polar dissociation of an isolated FeF2(CO) molecule to FeF2⁻ and CO⁺ by electron impact; PBE0-D3(BJ)//ωB97X-D3(BJ) (remark: not checked against measurements); Eth (thermochemical, 0 K) 13.10 eV
the gas-phase ion-pair formation e⁻ + Ge(NHMe)4 → Ge(NHMe)3⁻ + NHMe⁺ (rearranged) + e⁻; B2GP-PLYP-D3(BJ)//ωB97X-D3(BJ) (remark: not checked against measurements); Eth (thermochemical, 0 K) 7.84 eV
gas-phase dissociative electron attachment e⁻ + ZrCpH → ZrCp + H⁻; r2SCAN-D4//ωB97X-D3(BJ) (remark: not checked against measurements; a ground state's spin is unsure); Eth (thermochemical, 0 K) 2.38 eV
ionizing collision of an electron with a free MoOS2 molecule producing MoS2 + O⁺ + 2e; PBE0-D3(BJ)//ωB97X-D3(BJ) (remark: not checked against measurements); Eth (thermochemical, 0 K) 19.47 eV
the gas-phase dissociative ionization e⁻ + ZrCl3(StBu) → ZrCl2(StBu)⁺ + Cl + 2 e⁻; PBE0-D3(BJ)//ωB97X-D3(BJ) (remark: not checked against measurements); Eth (thermochemical, 0 K) 11.49 eV
the gas-phase dissociative electron attachment e⁻ + MgClI → MgCl + I⁻; PBE0-D3(BJ)//ωB97X-D3(BJ) (remark: not checked against measurements); Eth (thermochemical, 0 K) 0.36 eV
fragmentation of gaseous Ga(NH2)2 into Ga(NH2) and NH2⁻ upon electron capture; PBE0-D3(BJ)//ωB97X-D3(BJ) (remark: not checked against measurements); Eth (thermochemical, 0 K) 1.10 eV
gas-phase dissociative electron attachment e⁻ + Al(iBu)2 → Al(iBu) + iBu⁻; CCSD(T)//ωB97X-D3(BJ) (remark: not checked against measurements); Eth (thermochemical, 0 K) 1.66 eV
gas-phase dissociative ionization e⁻ + BH2(NMe2) → BH2 + NMe2⁺ + 2 e⁻; r2SCAN-D4//ωB97X-D3(BJ) (remark: not checked against measurements; a ground state's spin is unsure; the ion is taken intact, though it has a lower isomer); Eth (thermochemical, 0 K) 13.93 eV
the gas-phase dissociative ionization e⁻ + BCl2(dmae) → BCl2⁺ + dmae + 2 e⁻, dmae: 2-dimethylaminoethoxo; PBE0-D3(BJ)//ωB97X-D3(BJ) (remark: not checked against measurements); Eth (thermochemical, 0 K) 13.49 eV
the gas-phase ion-pair formation e⁻ + SiMe2(OSiMe3)2 → (CH3)3SiOSi(CH3)OSi(CH3)3⁺ + CH3⁻ + e⁻, parent molecule: octamethyltrisiloxane; r2SCAN-D4//ωB97X-D3(BJ) (remark: not checked against measurements); Eth (thermochemical, 0 K) 9.48 eV
the gas-phase dissociative ionization e⁻ + GaMe2(CH2SiMe3) → GaMe2⁺ + CH2SiMe3 + 2 e⁻; r2SCAN-D4//ωB97X-D3(BJ) (remark: not checked against measurements); Eth (thermochemical, 0 K) 9.07 eV
gas-phase dissociative ionization e⁻ + HfCp(OMe) → HfCp⁺ + OCH3 + 2 e⁻; PBE0-D3(BJ)//ωB97X-D3(BJ) (remark: not checked against measurements; a ground state's spin is unsure); Eth (thermochemical, 0 K) 11.01 eV
gas-phase dissociative electron attachment e⁻ + Nb(O)Me3 → Nb(O)Me2 + CH3⁻; PBE0-D3(BJ)//ωB97X-D3(BJ) (remark: not checked against measurements); Eth (thermochemical, 0 K) 3.11 eV
gas-phase ion-pair dissociation e⁻ + ZrCl4(NH3) → ZrCl3(NH3)⁺ + Cl⁻ + e⁻; r2SCAN-D4//ωB97X-D3(BJ) (remark: not checked against measurements); Eth (thermochemical, 0 K) 7.41 eV
gas-phase dissociative ionization e⁻ + HfF4(thf) → HfF4 + THF⁺ + 2 e⁻, thf: tetrahydrofuran; PBE0-D3(BJ)//ωB97X-D3(BJ) (remark: not checked against measurements); Eth (thermochemical, 0 K) 10.01 eV
reaction TiF2(OH)(g) + e⁻ → TiF(OH)⁻(g) + F(g); B2GP-PLYP-D3(BJ)//ωB97X-D3(BJ) (remark: not checked against measurements; spin-contaminated); Eth (thermochemical, 0 K) 5.69 eV
gas-phase dissociative ionization e⁻ + iPr-amd → (CH3)2CHNC(CH3)NC(CH3)2 + H⁺ + 2 e⁻, parent molecule: the neutral radical of the N,N'-diisopropylacetamidinato ligand; r2SCAN-D4//ωB97X-D3(BJ) (remark: not checked against measurements); Eth (thermochemical, 0 K) 15.07 eV
the gas-phase dissociative electron attachment e⁻ + PtBr(CO)2 → Pt(CO)2⁻ + Br; ωB97M-V//ωB97X-D3(BJ) (remark: not checked against measurements); Eth (thermochemical, 0 K) 0.78 eV
SH⁺ + BBr2 + 2e⁻ fragmentation channel of gas-phase BBr2(SH) under electron impact; r2SCAN-D4//ωB97X-D3(BJ) (remark: not checked against measurements); Eth (thermochemical, 0 K) 14.63 eV
the gas-phase dissociative ionization e⁻ + InH(NMe2)2 → InH(NMe2)⁺ + NMe2 + 2 e⁻; B2GP-PLYP-D3(BJ)//ωB97X-D3(BJ) (remark: not checked against measurements); Eth (thermochemical, 0 K) 8.94 eV
the gas-phase ion-pair formation e⁻ + Co(SiH3) → Co⁺ + SiH3⁻ + e⁻; CCSD(T)//ωB97X-D3(BJ) (remark: not checked against measurements); Eth (thermochemical, 0 K) 8.59 eV
the gas-phase dissociative electron attachment e⁻ + Ni(CO)2(CNMe) → Ni(CO)2⁻ + CNMe, CNMe: methyl isocyanide; B2GP-PLYP-D3(BJ)//ωB97X-D3(BJ) (remark: not checked against measurements; the double hybrid and the other functionals disagree; spin-contaminated); Eth (thermochemical, 0 K) 3.23 eV
gas-phase dissociative attachment (e + GeH(OH) → OH + GeH⁻); B2GP-PLYP-D3(BJ)//ωB97X-D3(BJ) (remark: not checked against measurements); Eth (thermochemical, 0 K) 3.20 eV
gas-phase dissociative ionization e⁻ + SiMe2(NC4H8) → SiMe2⁺ + NC4H8 + 2 e⁻, ligand: pyrrolidino; CCSD(T)//ωB97X-D3(BJ) (remark: not checked against measurements); Eth (thermochemical, 0 K) 10.74 eV
gas-phase dissociative ionization e⁻ + HfEtCl2 → HfCl2⁺ + C2H5 + 2 e⁻; CCSD(T)//ωB97X-D3(BJ) (remark: not checked against measurements); Eth (thermochemical, 0 K) 10.44 eV
the gas-phase dissociative ionization e⁻ + Ir(OAc)3 → Ir(OAc)2⁺ + OAc + 2 e⁻; r2SCAN-D4//ωB97X-D3(BJ) (remark: not checked against measurements); Eth (thermochemical, 0 K) 10.97 eV
gas-phase dissociative ionization e⁻ + Rh(hfac)(C2H4)2 → Rh(hfac)(C2H4) + C2H4⁺ + 2 e⁻, hfac: hexafluoroacetylacetonato; ωB97M-V//ωB97X-D3(BJ) (remark: not checked against measurements); Eth (thermochemical, 0 K) 11.91 eV
electron-induced heterolysis RhH(PF3)2 → RhH(PF3)⁺ + PF3⁻ in the gas phase; PBE0-D3(BJ)//ωB97X-D3(BJ) (remark: not checked against measurements); Eth (thermochemical, 0 K) 9.70 eV
the gas-phase dissociative electron attachment e⁻ + SiH(OH) → SiH + OH⁻; PBE0-D3(BJ)//ωB97X-D3(BJ) (remark: not checked against measurements); Eth (thermochemical, 0 K) 3.37 eV
the gas-phase dissociative electron attachment e⁻ + SiCl2(SMe2) → SiCl2⁻ + Me2S; ωB97M-V//ωB97X-D3(BJ) (remark: not checked against measurements); Eth (thermochemical, 0 K) -0.37 eV
gas-phase ion-pair formation e⁻ + Mo(tBu)F5 → Mo(tBu)F4⁺ (as loosely held pieces) + F⁻ + e⁻; B2GP-PLYP-D3(BJ)//ωB97X-D3(BJ) (remark: not checked against measurements); Eth (thermochemical, 0 K) 8.09 eV